First-principles data

Q: What does PBEsol on r2SCAN geometries give for F on O's site (2.4 Å into the orthorhombic Hf0.5Zr0.5O2 from the electrode's outer plane that the polarization points towards; nearest its centre are F at 0.0 Å, Zr at 2.1 Å and Zr at 2.1 Å) in a stack of orthorhombic Hf0.5Zr0.5O2 between W(001) electrodes with 6.0 more O per nm² (remark: atoms' shifts narrowly missed their lab check; one small model of the interface; the stack has a lower, rebuilt form)?
A: The change in initial-state W 4f binding energy caused by the defect at one atom 3.4 Å from its centre is -0.11 eV, the change in initial-state W 4f binding energy caused by the defect at one atom 3.5 Å from its centre is 0.01 eV and the change in initial-state O 1s binding energy caused by the defect at one atom 3.7 Å from its centre is 0.06 eV.